{"formula": "Zr2IrNi", "sg": "#38", "xc": "GAM", "remark": "doubtful: it relaxed to a cell whose proportions differ from the given one's by over 8%", "formation energy [eV per atom]": -0.4}
{"formula": "CaTiPb2O6", "sg": "#216", "xc": "SevenNet-l3i5 (machine-learned potential)", "formation energy [eV per atom]": -1.9}
{"formula": "Bi4SnS4", "sg": "#12", "xc": "DFT (r2SCAN)", "formation energy [eV per atom]": -0.2}
{"formula": "Sn2Ge5S7", "sg": "#166", "xc": "PET-OMAD-S (machine-learned potential)", "formation energy [eV per atom]": -0.3}
{"formula": "Zr2Pt3", "sg": "#63", "xc": "SOGGA", "formation energy [eV per atom]": -1.0}
{"formula": "Li6PO5F", "sg": "#216", "xc": "DFT-PBEsol", "formation energy [eV per atom]": -2.3}
{"formula": "Ti7Co", "sg": "Pm-3", "xc": "RPA@r2SCAN", "formation energy [eV per atom]": 0.1}
{"formula": "Ti2CoCu", "sg": "#123", "xc": "DFT-PBEsol", "formation energy [eV per atom]": -0.2}
{"formula": "TlAgMnSnCl6", "sg": "#146", "xc": "DFT (LDA)", "formation energy [eV per atom]": -0.9}
{"formula": "InAl4NAs4", "sg": "#44", "xc": "DFT-PBEsol", "formation energy [eV per atom]": -0.4}
{"formula": "ordered CsLaTe0.5Se1.5", "sg": "#156", "xc": "SevenNet-l3i5 (machine-learned potential)", "formation energy [eV per atom]": -1.7}
{"formula": "MgPd2Si2", "sg": "Cmcm", "xc": "MACE-MPA-0 (machine-learned potential)", "formation energy [eV per atom]": -0.5}